{"compound": "Si(111), with one H on each top Si atom", "system": "etch step (*Si)2SiCl2 + HCl(g) → (*Si)SiCl3 + *SiH (HCl breaking the Si-Si back bond; once the site has reacted with 1 HCl), 1.15 nm² cell", "method": "transition-state theory on rev-vdW-DF2//r²SCAN+rVV10", "remark": "r2SCAN+rVV10 missed its lab check on barriers", "log10 of the rate per empty site in s⁻¹ for gas-phase reactant at 1 Torr crossing the barrier at 25 °C": -20.7, "log10 of the rate per empty site in s⁻¹ for gas-phase reactant at 1 Torr crossing the barrier at 250 °C": -10.6, "log10 of the rate per empty site in s⁻¹ for gas-phase reactant at 1 Torr crossing the barrier at 600 °C": -5.1, "base-10 logarithm of the forward rate constant in s⁻¹ at 25 °C, with the adsorbed state as the initial state": -14.6, "base-10 logarithm of the forward rate constant in s⁻¹ at 250 °C, with the adsorbed state as the initial state": -3.3}